Simulation summary

## RuTa2(P2O7)3 (P21/c, No. 14)
r²SCAN results
average volume per atom: 13 Å3/atom